Computed values

When the SrGe2B2O8 (001) surface (Pnma) (terminated by Ge2O2 over O, from the bulk band edges) is calculated with r2SCAN, the EA is 3.2 eV.
When the Sr2Ca(PO4)2 (0001) surface (R-3m) (terminated by Sr over 3 O, from the bulk band edges) is calculated with HSE06, the EA is -2.4 eV.
When the Cu2BeSiSe4 (102) surface (I-42m) (terminated by Cu2BeSiSe4 over Cu2BeSiSe4, from the bulk band edges) is calculated with HSE06, the EA is 4.0 eV.
We ran r2SCAN on the MgPdO3 (10-14) surface (R3c) (terminated by O over Mg, from the bulk band edges) and found that its EA is 4.9 eV.
We ran HSE06 on the (100) surface of MgP2O6 (magnesium metaphosphate) (C2/c) (terminated by 2 O over P and O, from the bulk band edges) and found that its EA is 4.3 eV.
When the Mg3IrO6 (11-20) surface (R-3) (terminated by O over Mg, from the bulk band edges) is calculated with HSE06, the EA is 5.4 eV.
When the delafossite LuAgO2 (01-15) surface (R-3m) (terminated by a half layer of Ag over O, from the bulk band edges) is calculated with HSE06, the EA is 2.1 eV.
When the Gd2TiO5 (101) surface (Pnma) (terminated by O over Ti, from the bulk band edges) is calculated with r2SCAN, the EA is 2.6 eV.
When the BaRh2(P2O7)2 (010) surface (P-1) (terminated by a half layer of Ba over O, from the bulk band edges) is calculated with r2SCAN, the EA is 3.2 eV.
When the La2Fe2S5 (010) surface (Cmc21) (terminated by FeS2 over S, from the bulk band edges) is calculated with r2SCAN, the EA is 4.6 eV.
When the C6H4AgN5 (122) surface (P-1) (terminated by AgCN5H3 over C5H, from the bulk band edges) is calculated with r2SCAN+rVV10, the EA is 3.0 eV.
When the (10-1) surface of Fe2(SeO4)3 (P21/c) (ending in 3 O over O, Se and O, from the bulk band edges) is calculated with r2SCAN+U, the EA is 7.4 eV.
When the (110) surface of MgRu2O6 (P42/mnm) (ending in 2 O over O, from the bulk band edges) is calculated with HSE06, the EA is 6.5 eV.
We ran r2SCAN+rVV10 on the La(H2PO2)3·H2O (010) surface (P-1) (terminated by a half layer of H over O, from the bulk band edges) and found that its EA is 2.1 eV.
When the (010) surface of Sr2MnZrS5 (Cmc21) (ending in half a plane of S over MnS, from the bulk band edges) is calculated with r2SCAN, the EA is 5.1 eV.
When the cubic GaMo4Se8 (311) surface (terminated by Mo (out of GaMo) over 2 Se and Mo, from the bulk band edges) is calculated with r2SCAN, the EA is 3.9 eV.